DFT results

Task: estimate the DFT (r2SCAN) result for Fe at the Mn position (Fe_Mn) in ilmenite CoMnO3 (1 in 8) (remark: doubtful).
Answer: substitution energy E_sub 1.74 eV

Q: What does r²SCAN+SOC give for Ti at the Sc position (Ti_Sc) in Sc4C3 (scandium carbide) (#220) (1 in 32)?
A: The substitution energy E_sub is 0.52 eV.

Task: estimate the hybrid DFT (HSE06) result for Fe at the Ta position (Fe_Ta) (site 1 of 2) in β-bismuth orthotantalate (1 in 4) (remark: doubtful: two programs disagree under PBEsol).
Answer: substitution energy E_sub 8.48 eV

Task: estimate the MACE-MPA-0 (machine-learned potential) result for Pd substituting for Au (next to 6 Al) in Sr2Au5Al5 (Pmmm) (1 in 10).
Answer: substitution energy E_sub -0.54 eV

Q: What does DFT (r2SCAN) give for Se at the O position (Se_O) (site 1 of 3) in MnZn2O3 (manganese zinc oxide) (#9) (1 in 18)?
A: The substitution energy E_sub is 2.60 eV.

Task: estimate the DFT (PBEsol) result for Br at the O position (Br_O) (next to 1 W) in huanzalaite (magnesium wolframate) (1 in 16).
Answer: substitution energy E_sub 4.88 eV

Q: What does MS-PBEl give for Ta at the Pb position (Ta_Pb) in B1 lead monoselenide (1 in 16) (remark: doubtful: it includes the strain energy of another functional's geometry)?
A: The substitution energy E_sub is 2.38 eV.

Task: estimate the r²SCAN+D3(BJ) result for Cd at the Ag position (Cd_Ag) (site 2 of 2) in Ag2CuPTe4 (#82) (1 in 8).
Answer: substitution energy E_sub -0.33 eV

Task: estimate the hybrid DFT (HSE06) result for Hf substituting for Sc in CaScZn4 (F-43m) (1 in 4).
Answer: substitution energy E_sub 1.00 eV

Q: What does MACE-MPA-0 (machine-learned potential) give for In at the Ga position (In_Ga) in intermetallic Au2GaSn2 (#36) (1 in 6)?
A: The substitution energy E_sub is 0.12 eV.

Task: estimate the PET-OMat-S (machine-learned potential) result for Si substituting for Ag in Ti2Ag (I4/mmm) (1 in 9).
Answer: substitution energy E_sub -0.66 eV

Q: What does PET-OMat-S (machine-learned potential) give for Ge at the C position (Ge_C) (site 2 of 2) in CsCaCO3F (#189) (1 in 6)?
A: The substitution energy E_sub is 1.81 eV.

Q: What does DFT (PBEsol) give for Zn substituting for In (site 4 of 4) in AuAgIn (P3m1) (1 in 16)?
A: The substitution energy E_sub is -0.04 eV.

Q: What does PET-OMat-S+D3(BJ) (machine-learned potential) give for In substituting for Sn in SnGe5 (Cm) (1 in 6)?
A: The substitution energy E_sub is 0.40 eV.

Q: What does DFT (PBEsol) give for Bi at the Sn position (Bi_Sn) (site 1 of 3) in intermetallic Sr2Cu3ZnSn4 (#21) (1 in 12)?
A: The substitution energy E_sub is 0.34 eV.

Task: estimate the hybrid DFT (HSE06) result for Zn substituting for Mg (site 1 of 3) in Mg3Cd3S4Te2 (Cm) (1 in 9).
Answer: substitution energy E_sub 1.31 eV

Task: estimate the DFT (r2SCAN) result for Au at the Ir position (Au_Ir) in A15 Ti3Ir (#223) (1 in 8).
Answer: substitution energy E_sub 0.87 eV

Task: estimate the DFT (PBEsol) result for Ba at the Sr position (Ba_Sr) in intermetallic Sr2Ag4GaSn3 (#21) (1 in 6).
Answer: substitution energy E_sub -0.12 eV

Task: estimate the DFT-LDA result for Pb at the In position (Pb_In) in intermetallic ScZrIn (#194) (1 in 12) (remark: doubtful: it includes the strain energy of another functional's geometry).
Answer: substitution energy E_sub -0.25 eV

Task: estimate the DFT (PBEsol) result for Cl at the S position (Cl_S) (site 5 of 6) in Zn7S6Te (#1) (1 in 12) (remark: doubtful: it relaxed to a cell whose proportions differ from the given one's by over 8%).
Answer: substitution energy E_sub 1.64 eV

Task: estimate the DFT-LDA result for Mg substituting for In in InGaAl2N4 (P-42c) (1 in 4) (remark: doubtful: it includes the strain energy of another functional's geometry).
Answer: substitution energy E_sub 0.27 eV

Task: estimate the OFR2 result for P at the C position (P_C) (next to 6 Ta) in Zr2Ta2MoC5 (zirconium tantalum molybdenum carbide) (#8) (1 in 15) (remark: doubtful: it includes the strain energy of another functional's geometry).
Answer: substitution energy E_sub 1.25 eV

Q: What does hybrid DFT (HSE06) give for H at the O position (H_O) in rhombohedral perovskite lanthanum aluminium oxide (1 in 24) (remark: doubtful: it includes the strain energy of another functional's geometry)?
A: The substitution energy E_sub is 6.72 eV.

Q: What does hybrid DFT (HSE06) give for Hg substituting for Zn in ScPt6Zn (P4/mmm) (1 in 4)?
A: The substitution energy E_sub is 1.61 eV.